r²SCAN+rVV10 predicts that tetragonal lanthanum oxychloride in #129 has an O p-orbital contribution to the top of the valence band of 75 %.
an optimally tuned hybrid with spin-orbit coupling gives Sr2ScSbO6 in P21/c a computed bandgap of 6.60 eV.
r2SCAN predicts that Ba$_{2}$TaIrSe$_{6}$ in #164 has a ΔE$_{f}$ of -1.35 eV/atom.
r2SCAN gives Th$_{6}$MgAu$_{3}$ in #186 (no spin) a volumetric mass density of 11.62 g/cc, an E$_{coh}$ per atom of 5.07 eV/atom and a density of states at the Fermi energy of 1.117 per eV per atom.
r2SCAN gives Ir3Al2Si4 in C2/m a volume of 15.0 A^3/atom.
r2SCAN gives ordered Cs$_{0.75}$Li$_{0.25}$Sn in #2 a ΔE$_{f}$ of -0.38 eV/atom.
PBE predicts that FGaT in #194 has a volume of 20.6 A^3/atom.
PBE predicts that WB5 in P-6m2 has a volume of 8.3 A^3/atom.
r2SCAN gives Rb3CuC4 in I4/mmm a ΔE$_{f}$ of 0.26 eV/atom.
r2SCAN gives Ag$_{7}$CuAs$_{4}$O$_{14}$Cl in #9 (remark: the magnetic order is undecided) a largest site-resolved magnetic moment of 0.69 μB and a magnetization of 0.03 T.
r2SCAN gives Sr$_{4}$Zn$_{3}$Ga$_{5}$ in #187 a ΔE$_{f}$ of -0.45 eV/atom.
r2SCAN gives boron subphosphide in #166 a volume of 8.7 A^3/atom.
Measurements on CdIn2Te4 (I-4) find a smallest direct gap of 1.25 eV (293 K, unpolarized, optical absorption). HSE06 predicts that defect chalcopyrite cadmium indium telluride has a computed minimum direct band gap of 1.67 eV.
r²SCAN+rVV10 predicts that RbBaI3 in R-3 has a net spin moment of 0.00 Bohr magnetons per atom.
HSE06 predicts that SbAs$_{3}$Se$_{6}$ in #1 has a computed bandgap of 1.90 eV.
PBEsol gives actinium iodide in #176 a net spin moment of 0.00 Bohr magnetons per atom.
r2SCAN gives LiSr$_{2}$Ni$_{3}$ in #194 (no spin) a volume of 26.0 A^3/atom.
r2SCAN gives CdI2-type vanadium diiodide in #164 a volume of 34.2 A^3/atom.
HSE06 predicts that TbN in Fm-3m (remark: 4f levels left out) has a computed bandgap of 0.80 eV.
r²SCAN+rVV10 predicts that NiCr$_{3}$O$_{6}$ in #146 has a volume of 9.4 A^3/atom.
PBE gives Cs$_{3}$ZnCl$_{5}$ in #140 a computed bandgap of 4.29 eV.
r²SCAN+D4 gives SbBrF$_{2}$ in #14 a volumetric mass density of 4.70 g/cc and a formation energy ΔE$_{cp}$ relative to the most competing phases of 26 meV per atom.
r2SCAN predicts that Mn$_{2}$SiN$_{3}$ in #9 has a ΔE$_{f}$ of -0.82 eV/atom.
r²SCAN+U fit to orders, Monte Carlo predicts that RbCo2F6 in F-43m (transition: Curie) has a Curie temperature from exchange parameters fitted to energies of magnetic configurations of 278 K.